First-principles data

When the (11-20) surface of La3Th2Si3C (space group P63/mcm) is calculated with r2SCAN, the work function is 3.2 eV.
When a hexagonal B2Ni3Y(10-11) slab (space group #191) (spin-unpolarized) is calculated with r2SCAN, the work function is 3.9 eV.